First-principles data

At the LAK on r2SCAN+rVV10 geometries level, Br-doped 2H-WSe2 (P63/mmc) with 2.08% of Se sites substituted (6.7×10²⁰ cm⁻³) (layered crystal in bulk form, neutral dopant superlattice, r2SCAN+rVV10 cell parameters of the undoped host, SOC excluded) (remark: not checked against measurements) shows a proportion of the CBM wavefunction residing on Br of 1.7 % and a minority-spin CBM minus majority-spin CBM of 0.013 eV.
According to PBEsol on HSE06 geometries, Pt_i in 4H-carborundum (P63mc, hexagonal) (4H, charge state +1, S = 1/2, approximately C1 symmetry) has a total spin-up minus spin-down population of the C atoms of 0.69 electrons, a total spin-up minus spin-down population of the Pt atoms of 0.14 electrons and a total spin-up minus spin-down population of the Si atoms of 0.17 electrons.
At the PBEsol on r2SCAN geometries level, an Re atom dissolved interstitially in amorphous ZrB2 (largest interstitial voids as initial sites, relaxed, arithmetic mean over sites) (remark: the same calculation in r2SCAN missed its lab check; a learned potential made the glass; single hops understate the barrier to diffusion) shows a lowest hopping barrier (single jump) of 2.98 eV and a solution energy at the transition state of the lowest-barrier hop (bulk Re reference) of 3.03 eV.
According to LAK on r2SCAN geometries, an O atom (bonded to 3 Ga; 2.89 Å from the defect) at interstitial H (charge +1; as a hydroxyl; nearest metals Ga at 2.4 Å, Zn at 2.6 Å, Ga at 2.7 Å, Ga at 2.9 Å and Zn at 3.0 Å) in amorphous indium gallium zinc oxide with an atomic ratio of In:Ga:Zn = 1:3:2 (remark: such values missed their lab check; a learned potential made the glass) has a NQCC C_Q for ¹⁷O of 5.60 MHz.
At the r²SCAN level, a Zn atom (bonded to 4 O; 3.43 Å from the defect) at an O vacancy holding two H (charge 0; as two H on metals; the missing O was bonded to 2 Ga and 2 Zn; nearest metals Zn at 1.7 Å, Ga at 2.0 Å, Ga at 2.2 Å, Zn at 2.4 Å and Zn at 3.5 Å) in gallium zinc oxide (amorphous, 2 Ga per 1 Zn) (remark: not checked against measurements; a learned potential made the glass; with the core hole its sign may differ) shows a Zn 1s binding energy shift in the initial-state approximation, relative to the Zn mean in the pristine film of 0.10 eV and an initial-state Zn 1s core-level binding energy shift relative to the same atom in the defect-free structure of 0.08 eV.
At the PBEsol ΔSCF on r2SCAN geometries level, the (Y_Zr–Ta_Zr) defect complex in monoclinic zirconium(IV) oxide (P21/c, monoclinic) (charge 0, atom: Ta with 7 O at 1.91 to 2.22 Å, part of the defect) (remark: such values missed their lab check, which had only other elements; the frozen core may make Ta's shifts 10 to 20% too large) shows a Ta 4f BE shift referenced to the tantalum-on-zirconium defect with charge +1 of -0.24 eV.
At the r²SCAN level, a Ga atom (neighbours O at 1.82, 1.86, 1.88 and 1.93 Å; nearest metal In at 3.10 Å; 3.34 Å from the defect) at an O vacancy holding one H (charge 0; as H on metal; the missing O was bonded to 4 In; nearest metals In at 2.1 Å, In at 2.1 Å, In at 2.1 Å, In at 2.6 Å and In at 2.9 Å) in amorphous indium gallium zinc oxide with an atomic ratio of In:Ga:Zn = 3:2:1 (remark: not checked against measurements; a learned potential made the glass; it may ionize in a larger cell; this method's Ga and In couplings were 30 to 70% too small in two measured radicals; the isotropic part lacks core polarization; this form is never the stable one in HSE06) shows a ⁶⁹Ga isotropic HFC constant of 36.1 MHz, a smallest-magnitude principal component of the ⁶⁹Ga HFC tensor of 34.1 MHz, a ⁶⁹Ga HFC tensor principal value of intermediate magnitude of 35.5 MHz and a ⁶⁹Ga hyperfine coupling Azz (largest-magnitude principal value) of 38.8 MHz.
According to r²SCAN, phosphorus on the gallium sublattice at the As-core 30° Shockley partial dislocation in gallium monoarsenide (F-43m, cubic) (Burgers vector 1/6⟨112⟩, line along ⟨110⟩, glide plane (111), core structure: glide set, with its core atoms paired along the line, one defect per 16.0 Å of line) (remark: this method missed its lab check in Si) has a binding energy to the dislocation (positive = attractive) at a Fermi level 0.1 eV above the VBM of 0.12 eV and a binding energy to the dislocation (positive = attractive) at a Fermi level 0.65 eV above the VBM of 1.13 eV.
According to HISS, a Ga vacancy near the interface of Al2O3 on As-terminated In0.5Ga0.5As(001) (5.4 Å into the In0.5Ga0.5As from interface 1, the upper As-terminated (001) face of In0.5Ga0.5As against Al2O3, at a site bonded to 4 As) (remark: one site in one model; a metastable level in HSE06; the defect moves or rebonds away from this site; not converged with the cell's size; the same calculation in HSE06 missed its lab check) has a (0/-1) charge transition level above the VBM of In0.5Ga0.5As of 0.54 eV.
At the r2SCAN+rVV10 level, the band of the antisymmetric C-H stretch of CH3 bonded to N (mixed with the C-H stretch of CH3 bonded to N; the 3rd highest in wavenumber of 3 such; 2 modes per cell) at the reacting site after the step Hf(NMe2)4 → Hf(NMe2)3* + NMe2* on (2×2)-O/Ru(0001), 0.25 ML in hcp hollow sites (in-plane cell area of 1.0 nm²) (remark: such values missed their lab check in r2SCAN+rVV10; the product may have lower forms) shows a mean harmonic wavenumber weighted by IR intensity of 2951 cm-1, a Morse-estimated fundamental ν01 of 2818 cm-1 and a harmonic wavenumber after deuteration (H → D) of 2184 cm-1.
According to r²SCAN, a Zn atom (bonded to 4 O and 1 H; to 5 O without the defect; 2.11 Å from the defect) at an O vacancy holding one H (charge +1; as H on metal; the missing O was bonded to 2 Ga and 1 Zn; nearest metals Ga at 1.6 Å, Zn at 2.3 Å, Ga at 2.8 Å, Ga at 2.8 Å and Ga at 3.2 Å) in amorphous Ga-Zn oxide (Ga:Zn = 5:1) (remark: not checked against measurements; a learned potential made the glass; without the cell's charged background, about 0.2 eV higher per unit of positive charge; with the core hole its sign may differ) has a Zn 1s binding energy shift in the initial-state approximation, relative to the Zn mean in the pristine film of 0.35 eV and an initial-state Zn 1s core-level binding energy shift relative to the same atom in the defect-free structure of 0.56 eV.
At the HSE06 on r2SCAN+rVV10 geometries level, Sr/Hf co-substituted wurtzite AlN with cation-site fractions of 4.17% Sr and 4.17% Hf (relaxed lattice parameters and positions (zero stress), one Al44Sr2Hf2N48 SQS, no configurational averaging) (remark: this method missed its lab check) shows a computed E_gap (counting any defect levels) of 4.52 eV.
According to rev-vdW-DF2, HBr/ScSi(010) (Sc/Si-terminated, axis convention c < a < b) (remark: this method missed its lab check on binding energies; some starts fell apart, so it may be short-lived) has a harmonic ΔG_ads at 200 °C, 10 Pa of 0.55 eV, a harmonic ΔG_ads at 300 °C, 10 Pa of 0.76 eV and a harmonic ΔG_ads at 400 °C, 10 Pa of 0.97 eV.
According to RPBE ΔSCF on r2SCAN+rVV10 geometries, a Cl atom (bonded to W, and to Ti of the surface; one of 4 alike) of intact adsorbed WCl5 on clean C54-TiSi2(001) (adsorbate coverage of 0.64 per nm²) (remark: not checked against measurements; the thin slab distorts; the surface is metastable, as it has a lower form; at best metastable, as a reacted form is lower) has a Cl 2p3/2 binding energy shift relative to Cl bonded to H in gas-phase HCl (work function of the adsorbate-free surface added) of -5.03 eV.
At the HSE06 level, Zn_Hf near the a-HfO2/a-InGaZn4O7 interface (2.5 Å from interface 1 in a-HfO2, coordinated by 7 O) (remark: one site in one model) shows an integrated spin density in charge state +2 of 0.00 Bohr magnetons, a nearest-neighbor distance of the Zn atom, to O, charge state +2 of 1.955 Å and an IAO charge on the zinc atom (q = +2) of 1.52 e.
At the HSE06 ΔSCF on r2SCAN geometries level, a Ga atom (neighbours O at 1.78, 1.83, 1.84 and 1.93 Å; nearest metal In at 3.02 Å) in indium gallium oxide (amorphous, 3 In per 1 Ga) (sample 6, generated by quenching, no defect introduced) (remark: not checked against measurements; a learned potential made the glass) shows a Ga 2p chemical shift in binding energy, referenced to the average of all Ga sites in the defect-free film of 0.01 eV.
At the r2SCAN+rVV10 level, perovskite BaTiO3 with 1 Ce for Ti in 8 formula units (stress-free, space group R3m, pseudocubic axes a ≤ b ≤ c) (remark: not checked against measurements; the cell is polar, so this may be a frozen ferroelectric's response; includes local shifts around the defects) shows a polarization P from ionic displacements and formal charges of 25.9 μC/cm².
According to LAK on r2SCAN geometries, an O atom (bonded to 3 In and 1 Zn; 3.95 Å from the defect) at interstitial H (charge -1; as a hydroxyl; nearest metals Zn at 2.3 Å, In at 2.5 Å, Ga at 2.8 Å, In at 3.0 Å and Zn at 3.2 Å) in amorphous indium gallium zinc oxide with an atomic ratio of In:Ga:Zn = 5:1:6 (remark: such values missed their lab check; a learned potential made the glass; it may ionize in a larger cell; metals trap two of the electrons, and in HSE06 such forms are almost never as stable as charge +1; includes a lasting rearrangement of the glass) has a NQCC C_Q for ¹⁷O of -1.41 MHz.
At the LAK on r2SCAN geometries level, InGaZnO4 (R3m) doped with silicon to 4.9×10²⁰ atoms/cm³ (4% of the gallium sites) (crystalline, separate Ga and Zn layers, periodic dopants (q = 0), undoped r2SCAN cell, w/o SOC) (remark: the same calculation in HSE06 missed its lab check) shows an EF − E_VBM of 2.736 eV, a shift of the absorption edge to higher energy of 0.760 eV, a conduction-electron optical mass m_opt of 0.359 m_0 and a bare plasma energy of 1.37 eV.
At the CCSD(T)//ωB97X-D3(BJ) level, NbCl5 + CH3C(O)OH → Nb(CH3C(O)O)Cl4 + HCl (protonolysis, gas phase) (remark: the same calculation in ωB97M-V missed its lab check on transition metals' reaction enthalpies) shows an enthalpy of reaction at 298 K of -37.3 kJ/mol.
At the rev-vdW-DF2//r2SCAN+rVV10 level, the etch reaction AgCl(s) + H(Me2amd)(g) → Ag(Me2amd)(g) + HCl(g) (Me2amd = N,N'-dimethylacetamidinate) of bulk crystalline AgCl (Fm-3m) (remark: only r2SCAN+rVV10 has a lab check's verdict) shows a ΔE_rxn per atom removed (overall reaction) of 3.05 eV.
At the r2SCAN ΔSCF on r2SCAN+rVV10 geometries level, a C atom (bonded to 3 H and C) of intact adsorbed acetic acid on uncovered (111) face of In2O3 in its bixbyite form (adsorbate coverage of 0.56 per nm²) (remark: not checked against measurements; at best metastable, as a reacted form is lower) shows a chemical shift ΔEb of the carbon 1s binding energy relative to carbon bonded to 3 hydrogen atoms and to carbon in AcOH vapour of -2.43 eV, an initial-state C 1s CLS vs. C with 3 H and one C as nearest neighbors in AcOH vapor of -1.03 eV and a final-state contribution to the C 1s core-level shift relative to C bonded to 3 H and C in gas-phase AcOH of -1.40 eV.
According to DD-r2SCAN, the (V_Ga–Hf_In) defect complex in indium gallium zinc oxide (P2/m, monoclinic) (ordered-cation cell, In site, coordination number 6 (O), d_avg = 2.19 Å, M = 2 μB (q = 0), M = 1 μB (q = -1)) (remark: one charge is never the lowest (negative U)) has a (-/0) charge transition level above the VBM of 1.76 eV and a (-/0) charge transition level below the CBM of 2.32 eV.
At the rev-vdW-DF2//r2SCAN+rVV10 level, WF6 adsorbed on the (10-10) face of β-Si3N4 carrying 4.5 × 10¹⁴ cm⁻² NH2 and 4.5 × 10¹⁴ cm⁻² NH (molecularly adsorbed at 0.76 per nm²) (remark: not checked against measurements; a bond of the surface opens) shows an adsorption energy (negative if bound) of -1.00 eV.
According to PBEsol on HSE06 geometries, Tc on Mg's site in MgO (Fm-3m) (charge +3, spin 1, about D4h symmetry, nucleus: O with 1 Tc at 2.01 Å and 5 Mg at 2.16 to 2.28 Å, 2.01 Å from the atom with the most spin, mean of 2 alike) has a Fermi contact hyperfine coupling a_iso of ¹⁷O of -1.05 MHz, a uniaxial hyperfine constant b of the oxygen-17 nucleus (A∥ = a + 2b) of 4.87 MHz, a nuclear quadrupole coupling constant of ¹⁷O of -3.00 MHz and a N↑ − N↓ in the atom's Voronoi cell of 0.122 electrons.
According to r2SCAN+rVV10//rev-vdW-DF2, the reaction Ni(CH2CHCH2)(Cp)* → Ni(Cp)* + CH2CHCH2* on Ni/Si-terminated NiSi(111) precovered with 3.5 CH3 per nm² (in-plane cell area 1.16 nm²) (remark: the same calculation in rev-vdW-DF2 missed its lab check on clean surfaces' barriers; the layer rearranges into a higher form than its reference, and a lower one may exist; DFT didn't follow the whole path; it binds differently on the clean surface) has a change in transition-state energy from the clean surface, with both energies relative to the gas of 0.89 eV.
At the LDA level, Be/O co-substituted zinc-blende Al0.75Sc0.25N with cation-site Be and anion-site O fractions of 8.33% and 8.33% respectively (relaxed lattice parameters and positions (zero stress), one Al32Sc12Be4N44O4 SQS, no configurational averaging) (remark: not checked against measurements) shows a cell parameter a of 4.424 Å.
According to r²SCAN, a Ga atom (bonded to 5 O; 3.47 Å from the defect) at an O vacancy holding two H (charge +2; as one H on metal and a hydroxyl; the missing O was bonded to 4 Zn; nearest metals Zn at 1.8 Å, Zn at 2.1 Å, Zn at 2.7 Å, Zn at 2.9 Å and Ga at 3.5 Å) in amorphous indium gallium zinc oxide with an atomic ratio of In:Ga:Zn = 1:3:6 (remark: not checked against measurements; a learned potential made the glass; without the cell's charged background, about 0.2 eV higher per unit of positive charge; with the core hole its sign may differ) has a Ga 1s binding energy shift in the initial-state approximation, relative to the Ga mean in the pristine film of -0.03 eV and an initial-state Ga 1s core-level binding energy shift relative to the same atom in the defect-free structure of 0.17 eV.
At the r²SCAN level, an In atom (bonded to 6 O; 3.61 Å from the defect) at an O vacancy with one H 2.8 Å away (charge -1; as H on metal; the missing O was bonded to 3 In; the metals nearest to the vacant site are In at 1.4 Å, Zn at 2.0 Å, Zn at 2.4 Å, In at 2.5 Å and Zn at 3.2 Å) in indium zinc oxide (amorphous, 2 In per 1 Zn) (remark: not checked against measurements; a learned potential made the glass; the structure isn't a minimum in HSE06; it may ionize in a larger cell; metals trap two of the electrons, and in HSE06 such forms are almost never as stable as charge +1; without the cell's charged background, about 0.2 eV higher per unit of positive charge; with the core hole its sign may differ) shows an In 1s binding energy shift in the initial-state approximation, relative to the In mean in the pristine film of -0.43 eV and an initial-state In 1s core-level binding energy shift relative to the same atom in the defect-free structure of 0.00 eV.
At the r²SCAN level, an O atom (bonded to 1 In and 3 Zn at 1.92 to 2.15 Å) in indium zinc oxide (amorphous, 1 In per 3 Zn) (sample 6, generated by quenching, no defect introduced) (remark: such values missed their lab check; a learned potential made the glass) shows a NQCC C_Q for ¹⁷O of 0.73 MHz and a quadrupole asymmetry parameter η of 0.66.
According to optB86b-vdW on r2SCAN geometries, indium impurity atoms dissolved in columbium carbide (Fm-3m, cubic) (element-rich limits at μi = μi(pure element) or where a vacancy formation energy reaches zero, other compounds neglected) (remark: not checked against measurements; this route is in doubt) has a Q_int (equilibrium, Nb-rich, from the most stable site) of 10.55 eV and a Q_int (equilibrium, C-rich, from the most stable site) of 10.67 eV.
At the binary-encounter-Bethe (BEB) theory on G0W0 levels//ωB97X-D3(BJ) level, gaseous LaF3 (name: lanthanum trifluoride) (remark: not checked against measurements) shows a total electron-impact ionization cross section at the peak of 8.71 Å² and a peak position of the electron-impact ionization cross section of 102 eV.